Calculated properties

We ran r²SCAN on Ti-site S at the coherently matched interface of TiSi₂(001) (C54 structure) with SiO₂(0001) (α-quartz, O termination) (most stable site, one solute atom per 0.59 nm², matched at 1:1 surface cells, rotated by 0.1°, SiO2 strained by -2.9% and -3.4%, with a the shortest axis and c the longest) (remark: an idealized interface, with no sites tried inside the SiO2; a lower, rearranged form isn't counted) and found that its minimum S-Si distance from the solute is 2.12 Å, its minimum S-Ti distance from the solute is 2.58 Å, its Bader charge on the S solute atom is -1.37 e and its site volume of the S solute from Voronoi tessellation is 18.0 Å^3.
When S substituting for Ni at the coincidence interface of Pnma NiSi(010) with two sheets of graphene (most stable site, one solute atom per 1.13 nm², matched at 4:21 surface cells, rotated by 12.6°, graphene strained by 2.4% and 1%) is calculated with r²SCAN+rVV10 (remark: an idealized interface, with no sites tried inside the graphene), the minimum S-Si distance from the solute is 2.18 Å, the minimum S-Ni distance from the solute is 2.22 Å, the minimum S-C distance from the solute is 2.89 Å, the Bader charge on the S solute atom is -1.19 e and the site volume of the S solute from Voronoi tessellation is 18.1 Å^3.